Within DFT (LDA), the (001) surface of Ti-Sn compound Ti₂Sn [I4/mmm] (9.0 Å film) is found to have a density of states within about 0.2 eV of the Fermi level of 2.345 states/eV per atom.

Within hybrid DFT (HSE06), neutral antisite tantalum on the niobium sublattice (Ta_Nb) (site 2 of 4) in Hf-Ta-Nb compound HfTaNb₆ [Amm2] (32-atom cell) is found to have a density of states within about 0.4 eV of the Fermi level of 1.120 states/eV per atom.

Within DFT (LDA), the (110) surface of Rh-Pd-Zn compound Rh₂PdZn₃ [P4/mmm] (8.4 Å film) is found to have a work function of 4.7 eV.

Within r²SCAN+rVV10, Co substituting for Si in HfWSi [Pnma] (1 in 8) is found to have a density of states within about 0.4 eV of the Fermi level of 0.438 states/eV per atom.

Sulfur at the oxygen position (S_O) (site 2 of 4) in monazite-type LaVO₄ (1 in 16) was studied in DFT (r2SCAN), where its substitution energy equals 3.4 eV.

Within DFT (r2SCAN), the (111) surface of Zr₂Ir₆B (zirconium iridium boride) [Fm-3m] (18.6 Å film) is found to have a mean distance to the nearest neighbour of 2.246 Å, a distance between the film's outermost nuclei of 16.31 Å and a shortest distance between two atoms of 2.055 Å.

Titanium at the lanthanum position (Ti_La) in La₂BiO₂ (lanthanum bismuth oxide) [I4/mmm] (1 in 10) was studied in r²SCAN+SOC (remark: doubtful: it includes the strain energy of another functional's geometry), where its substitution energy equals 2.6 eV.

Within DFT-PBEsol, the Co-Pt-Ni compound Co₃PtNi₃ [P6₃/m] is found to have a density of states within about 0.4 eV of the Fermi level of 1.135 states/eV per atom, a spin polarisation near the Fermi level of -67.19 % and a largest spin moment on one atom of 1.773 μB.

The (100) surface of Pb₄CdS₃Se₂ [I4mm] (8.4 Å film) was studied in DFT-PBEsol, where its ionization potential equals 4.7 eV.

Within DFT-PBEsol, the (010) surface of IrPdSi2 [Pmc21] (6.1 Å film) is found to have a theoretical band gap of 0.0 eV.

Within DFT-PBEsol, the (010) surface of Mn-Pt-Ni compound MnPt₅Ni₆ [Cmmm] (16.8 Å film) is found to have a surface energy of 2.3 J/m².

A neutral lead monovacancy (V_Pb) in CsPbIrH₆ (cesium lead iridium hydride) [P3m1] (72-atom cell, from the pure elements) was studied in AM05 (remark: doubtful: it includes the strain energy of another functional's geometry), where its defect formation energy equals 1.8 eV.

Within DFT (r2SCAN), MgSiO₃ [Imm2] is found to have a lattice constant a of 2.795 Å, a lattice constant b of 10.55 Å and a lattice constant c of 5.820 Å.

The (100) surface of Ca4BiTe2Br [I4/mmm] (9.4 Å film) was studied in HISS+SOC, where its theoretical band gap equals 1.7 eV.

CrB₄ (chromium boride) [Pnnm] was studied in BEEF-vdW, where its density of states within about 0.2 eV of the Fermi level equals 0.087 states/eV per atom.

Within PET-OMAD-S (machine-learned potential), Zr₂NbCN₂ [I4/mmm] is found to have a lowest optical phonon at the zone centre (negative if imaginary) of 162.8 cm⁻¹.

Within r²SCAN+rVV10, phosphorus at the selenium position (P_Se) (6-fold site) in a sheet of Bi₂Se₂Te (1 in 14) (remark: doubtful) is found to have a net spin moment of the cell of 0.996 μB.

Within PBEsol+DMFT, Mg₂Fe₃P (magnesium iron phosphide) [R-3m] (remark: not the ground state) is found to have a largest lasting moment of a d shell in the paramagnet of 1.176 μB and a largest instantaneous moment of a d shell of 1.995 μB.

W substituting for Cd in CdSe [Fm-3m] (1 in 16) was studied in DFT-PBEsol, where its density of states within about 0.4 eV of the Fermi level equals 0.291 states/eV per atom.

Within PET-MAD-S 1.6 (machine-learned potential), lithium at the zinc position (Li_Zn) in Au-Zn compound Au₇Zn [Fm-3m] (1 in 4) is found to have a substitution energy of -1.1 eV.

the Tb-Hg compound TbHg [Pm-3m] was studied in hybrid DFT (HSE06), where its density of states within about 0.2 eV of the Fermi level equals 0.630 states/eV per atom, its spin polarisation near the Fermi level equals 25.11 % and its largest spin moment on one atom equals 6.314 μB.

Within MS1, the (0001) surface of V-Au compound VAu₃ [P6₃/mmc] (9.2 Å film) (remark: not the ground state; doubtful: it includes the strain energy of another functional's geometry) is found to have a surface energy of 1.1 J/m².

Iron at the cobalt position (Fe_Co) (site 2 of 3) in Co₃NiSi₂ (cobalt nickel silicide) [Pmn2₁] (1 in 12) was studied in DFT (r2SCAN), where its substitution energy equals 0.3 eV.

Within DFT (r2SCAN), a (11-20)-oriented slab of Mg₂PbS₃ (magnesium lead sulfide) (about 8 Å thick (on the ordered crystal's own axes)) is found to have an ionization potential of 5.1 eV.

Within DFT-PBEsol, the Ta-Ru-Cu compound TaRuCu₄ [F-43m] is found to have a lattice constant a of 6.675 Å, a density of 11.97 g/cm³, a mean distance to the nearest neighbour of 2.492 Å and a mean distance from Cu to its 6 nearest neighbours of 2.360 Å.

Neutral antisite iridium on the tellurium sublattice (Ir_Te) in IrAsTe [Pmn2₁] (24-atom cell, from the pure elements) was studied in DFT (r2SCAN), where its defect formation energy equals 2.9 eV.

PbCdSnS₃ (lead cadmium tin sulfide) [P3m1] was studied in HISS+SOC, where its theoretical widest gap near the Fermi level equals 0.859 eV and its theoretical gap between filled and empty levels equals 0.859 eV.

CaH₄SeO₆ [C2/c] was studied in TASK, where its median energy of the optical transitions equals 12.99 eV.

The (10-10) surface of Y₃PTe₂ [P-3m1] (7.1 Å film) was studied in SCAN+rVV10, where its work function equals 3.6 eV.

Within DFT (r2SCAN), a neutral silver monovacancy (V_Ag) in Mo-Ag compound Mo₇Ag [P4/mmm] (32-atom cell) is found to have a density of states within about 0.4 eV of the Fermi level of 0.825 states/eV per atom.

A neutral Pb vacancy (next to 6 S) in Pb4SnS4Se [C2/m] (30-atom cell) was studied in DFT (r2SCAN), where its mean outward shift of the defect site's first shell of neighbours equals 0.163 Å and its largest shift of a host atom equals 0.274 Å.

Within DFT-PBEsol, the (110) surface of Zr-Fe compound Zr₃Fe [P4/mmm] (4.5 Å film) is found to have a surface energy of 1.6 J/m².